Simulation summary

With PBEsol, we obtain for monoclinic As₃In₇P₄ in Cm ((001) plane strained biaxially by -1.2%) a calculated electronic band gap of 0.16 eV.
Calculations on paraelectric LiNbO₃ in R-3c (biaxially strained by -1.5% in the (11-20) plane, cell otherwise fixed) with PET-OMAD-S (machine-learned potential) yield an elastic strain energy of 5.412 meV/atom and a mean in-plane stress σ_∥ (positive = tensile) of -5.635 GPa.
Calculations on rhombohedral BiMn₂O₆Sb in R3 (ferromagnetic configuration) with SCAN (remark: doubtful: it includes the strain energy of another functional's geometry) yield an E_f of -1.68 eV/atom.
Calculations on trigonal CNTiW in P-3m1 ((0001) plane strained biaxially by +1.5%) with PBEsol yield a lattice parameter a of 2.956 angstrom, a lattice constant c of 10.90 angstrom, a density of 10.38 g/cm³, an average nearest-neighbor distance of 2.163 angstrom, a d_min(W–first shell) of 2.163 angstrom and a longest W bond length in the first coordination shell of 2.229 angstrom.